K2ZnGe2O6 in C222_1, for T = 300 K
functional: DFT (r2SCAN)
cubic force at classical thermal amplitudes (% of harmonic): 17
percent 4-phonon contribution to τ⁻¹ of heat-carrying phonons: 28
percent of lattice heat conduction due to interband phonon tunneling: 41

SrAlSiN3 in P2_1
functional: DFT (r2SCAN)
frequency ω of the strongest infrared-active mode: 719 cm^-1
I_IR of the strongest band: 845 km/mol
total infrared intensity: 6849 km/mol
highest polar longitudinal optical phonon frequency: 1047 cm^-1

Ru2Ge3 in P-4c2
functional: r2SCAN with spin–orbit coupling
remark: The undoped crystal's own electrons and holes change the coefficient by 10 μV/K or more up to 10¹⁸ per cm³ at 600 K and up to 10¹⁹ at 900 K, and the second set's often at heavier doping and lower temperature too. Those values hang on the gap, and on giving electrons and holes the same relaxation time. HSE06 gives these bands a gap of 0.78 eV
thermopower of the undoped material at 300 K assuming DOS-proportional scattering: 770 μV K⁻¹
thermopower of the undoped material at 600 K assuming DOS-proportional scattering: 385 μV K⁻¹
thermopower of the undoped material at 900 K assuming DOS-proportional scattering: 258 μV K⁻¹

SrCaN2 in C2/m
functional: hybrid DFT (HSE06)
electronic dielectric constant: 5.51
optical index n: 2.35
linear birefringence: 0.288
optical reflectivity at photon energies below E_g: 0.162
high-frequency polarizability α_∞: 11.4 Å³ per formula unit

Ca3InP3 in Pnma, for T = 600 K
functional: DFT (r2SCAN)
frequency at 50% cumulative lattice thermal conductivity for 100 nm grains: 57 cm^-1
frequency at 90% cumulative lattice thermal conductivity for 100 nm grains: 163 cm^-1

Pb2ZrTiO6 in Cm, p-type transport
functional: HSE06 with spin–orbit coupling
peak thermoelectric power factor per relaxation time at 300 K: 10 ×10¹⁰ W/(m K² s)
peak thermoelectric power factor per relaxation time at 600 K: 31 ×10¹⁰ W/(m K² s)
peak thermoelectric power factor per relaxation time at 900 K: 52 ×10¹⁰ W/(m K² s)

ZnCrN2 in Pna2_1
functional: DFT (r2SCAN)
square root of the a-axis mean-square displacement of Zn at 298 K: 0.079 angstrom
Zn rms displacement from equilibrium along b, ⟨u_b²⟩^(1/2), at 298 K: 0.078 angstrom
rms vibrational amplitude of zinc in the c direction at 298 K: 0.078 angstrom
square root of the a-axis mean-square displacement of Cr at 298 K: 0.063 angstrom
Cr rms displacement from equilibrium along b, ⟨u_b²⟩^(1/2), at 298 K: 0.064 angstrom
rms vibrational amplitude of chromium in the c direction at 298 K: 0.065 angstrom

Ge3(PO4)F3 in P1
functional: DFT (r2SCAN)
frequency ω of the strongest infrared-active mode: 1061 cm^-1
I_IR of the strongest band: 1147 km/mol
total infrared intensity: 7294 km/mol
highest polar longitudinal optical phonon frequency: 1119 cm^-1

ZrW2O8 in P-3m1, p-type transport
functional: HSE06 with spin–orbit coupling
Seebeck coefficient (1e+18 cm⁻³ doping, 600 K): 846 μV K⁻¹
Seebeck coefficient (1e+19 cm⁻³ doping, 600 K): 648 μV K⁻¹
Seebeck coefficient (1e+20 cm⁻³ doping, 600 K): 450 μV K⁻¹
Seebeck coefficient (1e+21 cm⁻³ doping, 600 K): 252 μV K⁻¹

Nd4Cu2O7 in C2/m
functional: DFT (r2SCAN)
highest polar longitudinal optical phonon frequency: 659 cm^-1

BaCaO2 in Pnma
functional: DFT (r2SCAN)
√⟨u²⟩ per Cartesian component for Ba at 0 K: 0.037 angstrom
√⟨u²⟩ per Cartesian component for Ca at 0 K: 0.045 angstrom
√⟨u²⟩ per Cartesian component for O at 0 K: 0.064 angstrom

Mn2P2O7 in P2_1/c
functional: r2SCAN+U
average frequency weighted by the Mn partial VDOS: 185 cm^-1
average frequency weighted by the P partial VDOS: 643 cm^-1
average frequency weighted by the O partial VDOS: 509 cm^-1